Simulation summary

crystal; system; method; remark; ²⁹Si HFC Axx (principal value of smallest magnitude) [MHz]; median-magnitude eigenvalue of A(²⁹Si) [MHz]; ²⁹Si principal hyperfine coupling constant of largest magnitude [MHz]
zircon (ZrSiO4); P-on-Si substitution paired with a Si vacancy, charge 0, spin 1/2, about Cs symmetry, nucleus: Si with 4 O at 1.62 to 1.64 Å, 3.38 Å from the atom with the most spin; HSE06; the isotropic part lacks core polarization; -0.51; 0.56; 0.67